A neutral Cd vacancy in Be2CdZn2Se5 [R3m] (40-atom cell) was studied in DFT-r2SCAN, where its average outward breathing displacement of the defect's nearest neighbours equals -0.256 angstrom and its max. displacement of host atoms equals 0.308 angstrom.
Within DFT-r2SCAN, a neutral Sc antisite on the Y site in YSc2N3 [P-3m1, #164] (supercell of 24 atoms) is found to have an average outward breathing displacement of the defect's nearest neighbours of -0.058 angstrom and a max. displacement of host atoms of 0.058 angstrom.
The neutral Y vacancy in YCuSi [P4/nmm, #129] (supercell of 24 atoms) was studied in DFT-r2SCAN, where its average outward breathing displacement of the defect's nearest neighbours equals -0.032 angstrom and its max. displacement of host atoms equals 0.168 angstrom.
The neutral O vacancy in MgH4O2At2 [C2/m, #12] (supercell of 36 atoms) was studied in DFT-HSE06, where its average outward breathing displacement of the defect's nearest neighbours equals -0.610 angstrom and its max. displacement of host atoms equals 0.626 angstrom.
The neutral Be vacancy in BeZnS2 [I-42d, #122] (supercell of 32 atoms) was studied in DFT-r2SCAN, where its average outward breathing displacement of the defect's nearest neighbours equals 0.057 angstrom and its max. displacement of host atoms equals 0.057 angstrom.
The neutral Cd vacancy (site 6 of 6) in Cd6SSeTe4 [P3m1, #156] (supercell of 36 atoms) was studied in DFT-r2SCAN, where its average outward breathing displacement of the defect's nearest neighbours equals 0.155 angstrom and its max. displacement of host atoms equals 0.271 angstrom.
The neutral Ga vacancy (site 3 of 3) in RhCo4Ga5 [P4/mmm, #123] (supercell of 40 atoms) was studied in DFT-r2SCAN (remark: doubtful), where its average outward breathing displacement of the defect's nearest neighbours equals -0.020 angstrom and its max. displacement of host atoms equals 0.116 angstrom.
A neutral Cu vacancy in CaYCu2Ge2 [P-3m1] (24-atom cell) was studied in DFT-r2SCAN, where its average outward breathing displacement of the defect's nearest neighbours equals 0.059 angstrom and its max. displacement of host atoms equals 0.060 angstrom.
A neutral Pd antisite on the Mg site in MgZrPd [P31m, #157] (supercell of 27 atoms) was studied in DFT-r2SCAN, where its average outward breathing displacement of the defect's nearest neighbours equals 0.085 angstrom and its max. displacement of host atoms equals 0.206 angstrom.
Within DFT-r2SCAN, a neutral V vacancy in V2Mo2Al3 [R-3m] (28-atom cell) is found to have an average outward breathing displacement of the defect's nearest neighbours of -0.106 angstrom and a max. displacement of host atoms of 0.266 angstrom.
The neutral Fe vacancy in AgFeI4 [I-4, #82] (supercell of 30 atoms) was studied in DFT-PBEsol (remark: not the ground state), where its average outward breathing displacement of the defect's nearest neighbours equals -0.283 angstrom and its max. displacement of host atoms equals 1.432 angstrom.
Within DFT-r2SCAN, the neutral Ir vacancy in HfIrRhSn [I-4m2, #119] (supercell of 32 atoms) is found to have an average outward breathing displacement of the defect's nearest neighbours of -0.026 angstrom and a max. displacement of host atoms of 0.140 angstrom.
Within DFT-r2SCAN, the neutral Rh vacancy (next to 6 Mg and 2 Sn) in Mg5Rh6Sn [C2/m, #12] (supercell of 36 atoms) is found to have an average outward breathing displacement of the defect's nearest neighbours of -0.030 angstrom and a max. displacement of host atoms of 0.060 angstrom.
A neutral Pd antisite on the Ni site (site 1 of 3) in Hf2PdNi3Al2 [P-4m2, #115] (supercell of 32 atoms) was studied in DFT-r2SCAN, where its average outward breathing displacement of the defect's nearest neighbours equals 0.051 angstrom and its max. displacement of host atoms equals 0.059 angstrom.
The neutral Si vacancy (next to 9 Si, 1 Ti, 2 W and 2 Zr) in ordered Zr0.5Ti0.5WSi4 [C222, #21] (supercell of 24 atoms) was studied in DFT-r2SCAN, where its average outward breathing displacement of the defect's nearest neighbours equals -0.021 angstrom and its max. displacement of host atoms equals 0.101 angstrom.
The neutral N vacancy (next to 3 Ga and 1 In) in InGa3ScAlN6 [R3, #146] (supercell of 24 atoms) was studied in DFT-r2SCAN, where its average outward breathing displacement of the defect's nearest neighbours equals -0.057 angstrom and its max. displacement of host atoms equals 0.324 angstrom.